Simulation summary

| Crystal | Space group | Theory | Remark | Result |
|---|---|---|---|---|
| Li4IrO4 | No. 87 | r2SCAN | without LO-TO splitting | highest zone-center phonon frequency 727 cm⁻¹ |
| Tm4B3C4 | P-1 | r2SCAN | - | volume 12.9 Å³ per atom |